Calculated properties

We ran DD-r2SCAN on Y on Hf's site in HfO2 (Pca21) (net spin 1 μB at charge 0 and 0 μB at charge -1) (remark: the same atoms are lower as another defect) and found that its ΔQ (0/-1) is 3.41 amu^½ Å and its max. atomic displacement, 0/-1 is 0.16 Å.

We ran rev-vdW-DF2 on HfHCl* → HfH* + Cl* on Hf/N-terminated HfN(100) (remark: the program warned about an electronic state) and found that its length of the breaking Hf-Cl bond in the transition state is 3.92 Å, its magnitude of the TS imaginary frequency with the slab atoms held fixed is 40 cm⁻¹, its net Bader charge on the adsorbate in the activated complex is -0.68 e and its ZPE(TS) − ZPE(reactant state) is -0.01 eV.